First-principles data

amorphous Al2O3 with 7.2 OH per nm², H2 adsorbed on a full inhibitor layer of methanethiol (bound by MeSH + OH* → CH3S* + H2O; 4.5 per nm²), 1.11 nm² cell
functional: transition-state theory on r2SCAN+rVV10
remark: this method missed its lab check on layers' densities and losses; one patch of a glass that a learned potential made; the slab has a lower form
log₁₀ of the Arrhenius prefactor for desorption of the intact molecule, in s⁻¹, at 250 °C: 12.9
lg(k_des/s⁻¹), molecular desorption, T = 150 °C: 12.9
lg(k_des/s⁻¹), molecular desorption, T = 250 °C: 12.9
lg(k_des/s⁻¹), molecular desorption, T = 350 °C: 12.9
lg(k_des/s⁻¹), molecular desorption, T = 450 °C: 12.8

methylated amorphous SiO2 (a model of SiOCH), with 2.8 Si-CH3 and 1.4 OH per nm², carrying the product of O-H* + Ru(cymene)(chd) → O-Ru(cymene)(chd·H)*, H2 adsorbed, 1.45 nm² cell
functional: transition-state theory on r2SCAN+rVV10
remark: not checked against measurements; one patch of a glass that a learned potential made; the slab may have a lower form
log₁₀ of the Arrhenius prefactor for desorption of the intact molecule, in s⁻¹, at 250 °C: 12.9
lg(k_des/s⁻¹), molecular desorption, T = 250 °C: 13.0
lg(k_des/s⁻¹), molecular desorption, T = 350 °C: 13.0
lg(k_des/s⁻¹), molecular desorption, T = 450 °C: 12.9

amorphous TiO2 with 4.1 OH/nm², bis(ethylcyclopentadienyl)ruthenium adsorbed on a full inhibitor layer of butylphosphonic acid (bound by BuPO3H2 + OH* → PC4H10O3* + H2O; 3.4 per nm²), less one molecule per cell,, 1.46 nm² cell
functional: transition-state theory on r2SCAN+rVV10
remark: not checked against measurements; one patch of a glass that a learned potential made; the reference layer relaxed to a lower form; with estimated vibrations
log₁₀ of the Arrhenius prefactor for desorption of the intact molecule, in s⁻¹, at 250 °C: 18.2